Computed values

* HfCrRuAl in F4̄3m, +0.8% equibiaxial strain in (111): DFT (PBEsol) (remark: doubtful: the k-mesh, or the interpolation on it, may be too coarse) net magnetization 0.75 Bohr magnetons per atom